Computed values

1. 2H-SnS₂: r2SCAN+SOC intrinsic σ/τ along the a axis at 900 K 0.00074 ×10¹⁸ per Ω m s, conductivity-to-relaxation-time ratio (undoped, c direction, 900 K) 0.00042 ×10¹⁸ per Ω m s
2. In2AsP (space group I-42d), at 600 K: r2SCAN+rVV10 κph 13 W/m·K, kL (no isotope scattering) 13 W/m·K, lattice thermal conductivity including grain-boundary scattering (100 nm grains) 4.3 W/m·K, lattice heat diffusivity 8.5 mm²/s, CV per unit volume 1.52 MJ/(m³ K), heat-capacity-weighted anharmonic linewidth (% of frequency) 1.9
3. cubic SnLa₃O (space group Pm3̄m): PBEsol+SOC Tc assuming an effective Coulomb repulsion μ* of 0.10 3.2 K, Tc assuming an effective Coulomb repulsion μ* of 0.16 1.5 K
4. Gd3Bi5O12 (space group I-43m), at 300 K: r2SCAN median mean free path (MFP) of heat-conducting phonons 36 nm, median vg of heat-carrying phonons 2.1 km/s, median lifetime of the phonons responsible for heat conduction 19 ps
5. chalcopyrite BeGeP₂: r2SCAN root-mean-square displacement of Be along one axis at 0 K 0.065 Å, root-mean-square displacement of Ge along one axis at 0 K 0.038 Å, root-mean-square displacement of P along one axis at 0 K 0.046 Å
6. trigonal CoBa₃Sb₂O₉ (space group P3̄m1): r2SCAN+U root-mean-square displacement of Ba along one axis at 0 K 0.034 Å, root-mean-square displacement of Co along one axis at 0 K 0.040 Å, root-mean-square displacement of Sb along one axis at 0 K 0.028 Å, root-mean-square displacement of O along one axis at 0 K 0.060 Å
7. orthorhombic SnAg₂SrSe₄ (space group I222), n-type carriers: r2SCAN+SOC (remark: The undoped crystal's own electrons and holes change the coefficient by 10 μV/K or more up to 10¹⁹ per cm³ at 600 K and up to 10¹⁹ at 900 K, and the second set's often at heavier doping and lower temperature too. Those values hang on the gap, and on giving electrons and holes the same relaxation time. r2SCAN usually makes a gap too narrow. HSE06 gives these bands a gap of 0.62 eV) peak relaxation-time-normalized power factor at 300 K with S at least 100 μV K⁻¹ in absolute value 2.2 ×10¹⁰ W/(m K² s), peak relaxation-time-normalized power factor at 600 K with S at least 100 μV K⁻¹ in absolute value 7.8 ×10¹⁰ W/(m K² s)
8. LaIn3S6 (space group P21/m), at 300 K: r2SCAN median mean free path (MFP) of heat-conducting phonons 17 nm, median vg of heat-carrying phonons 2.1 km/s, median lifetime of the phonons responsible for heat conduction 7.9 ps
9. cubic GaNiZrLi (space group F4̄3m), evaluated at temperature T = 600 K: r2SCAN κph 9.5 W/m·K, kL (no isotope scattering) 10 W/m·K, lattice thermal conductivity including grain-boundary scattering (100 nm grains) 7.5 W/m·K, lattice heat diffusivity 3.3 mm²/s, CV per unit volume 2.86 MJ/(m³ K), heat-capacity-weighted anharmonic linewidth (% of frequency) 0.79
10. hexagonal Cs₂Mo₃O₁₂Se (space group P6₃), evaluated at temperature T = 600 K: r2SCAN median group velocity of heat-carrying phonons along the direction of lowest thermal conductivity 1.6 km/s, τ_median of heat carriers along the axis of smallest κ 4.4 ps
11. tetragonal TaGaMnO₆ (space group P4₂nm): r2SCAN+U and HSE06 highest polar LO phonon frequency 830 cm⁻¹
12. triclinic Rb₂SiP₄O₁₃ (space group P1̄): r2SCAN electron Fröhlich coupling constant 3.42, polaron binding energy for electrons 176 meV, polaronic electron mass 1.1 mₑ, mean polar LO phonon energy 49 meV
13. triclinic MoInMg₂O₆ (space group P1), evaluated at temperature T = 300 K: r2SCAN+U median mean free path (MFP) of heat-conducting phonons 51 nm, median vg of heat-carrying phonons 3.6 km/s, median lifetime of the phonons responsible for heat conduction 12 ps
14. monoclinic Ru₄Sr₇O₁₉ (space group C2/m): r2SCAN (remark: may be too low, without LO-TO splitting) highest lattice vibrational frequency 757 cm⁻¹
15. tetragonal Al₅AgTe₈ (space group P4̄2m): HSE06+SOC undoped Seebeck coefficient at 900 K -259 μV K⁻¹
16. monoclinic V₄BaO₉ (space group P2/c), evaluated at temperature T = 300 K: r2SCAN+U median group velocity of heat-carrying phonons along the direction of highest thermal conductivity 2.2 km/s, κ-weighted median phonon lifetime for transport along the most conductive direction 5.1 ps
17. tetragonal Al₂MgGeN₄ (space group I4̄2m): r2SCAN r.m.s. amplitude of thermal vibration of Mg along the c-axis at T = 298 K 0.070 Å, rms thermal displacement of Mg atoms normal to the c axis at 298 K 0.064 Å, r.m.s. amplitude of thermal vibration of Al along the c-axis at T = 298 K 0.059 Å, rms thermal displacement of Al atoms normal to the c axis at 298 K 0.057 Å, r.m.s. amplitude of thermal vibration of Ge along the c-axis at T = 298 K 0.053 Å, rms thermal displacement of Ge atoms normal to the c axis at 298 K 0.053 Å
18. orthorhombic CaSrBa₂Sb₂O (space group Immm), positive charge carriers (holes): r2SCAN+SOC (remark: The undoped crystal's own electrons and holes change the coefficient by 10 μV/K or more up to 10¹⁹ per cm³ at 900 K, and the second set's often at heavier doping and lower temperature too. Those values hang on the gap, and on giving electrons and holes the same relaxation time. r2SCAN usually makes a gap too narrow. HSE06 gives these bands a gap of 0.76 eV) thermoelectric power at 900 K and a carrier density of 1e+18 cm⁻³ 171 μV K⁻¹, thermoelectric power at 900 K and a carrier density of 1e+19 cm⁻³ 322 μV K⁻¹, thermoelectric power at 900 K and a carrier density of 1e+20 cm⁻³ 151 μV K⁻¹, thermoelectric power at 900 K and a carrier density of 1e+21 cm⁻³ 64 μV K⁻¹
19. triclinic MnInB₂O₆ (space group P1̄), evaluated at temperature T = 600 K: r2SCAN+U cubic anharmonicity of the forces at classical thermal amplitudes as a percentage of the harmonic term 18, percent of heat-carrying phonon scattering due to four-phonon processes 8, percentage contribution of tunneling to thermal conductivity 8
20. monoclinic PtGe₂Te₂S₂ (space group C2/m): r2SCAN+rVV10 root-mean-square displacement of Pt along one axis at 298 K 0.080 Å, root-mean-square displacement of Ge along one axis at 298 K 0.096 Å, root-mean-square displacement of Te along one axis at 298 K 0.088 Å, root-mean-square displacement of S along one axis at 298 K 0.111 Å
21. ZrRuTe (space group F-43m): r2SCAN maximum thickness-shear electromechanical coupling coefficient k² 3.2 %, largest effective transverse piezoelectric coefficient of a clamped film 0.86 C/m², energy harvesting figure of merit in the optimum orientation 3.2 GPa
22. YCuSnSeS2 (space group Cmcm): r2SCAN+SOC (remark: The undoped crystal's own electrons and holes change the coefficient by 10 μV/K or more up to 10¹⁸ per cm³ at 900 K, and the second set's often at heavier doping and lower temperature too. Those values hang on the gap, and on giving electrons and holes the same relaxation time. r2SCAN usually makes a gap too narrow. HSE06 gives these bands a gap of 1.69 eV) thermoelectric power of the undoped crystal at 600 K with density-of-states scattering -717 μV K⁻¹, thermoelectric power of the undoped crystal at 900 K with density-of-states scattering -509 μV K⁻¹
23. BeZnGe2As4 (space group I-4): r2SCAN (remark: without LO-TO splitting) top zone-centre optical mode 508 cm⁻¹
24. monoclinic Ca₂Si₅N₈ (space group Cc), n-type carriers: HSE06+SOC thermoelectric power at 300 K and a carrier density of 1e+18 cm⁻³ -415 μV K⁻¹, thermoelectric power at 300 K and a carrier density of 1e+19 cm⁻³ -224 μV K⁻¹, thermoelectric power at 300 K and a carrier density of 1e+20 cm⁻³ -74 μV K⁻¹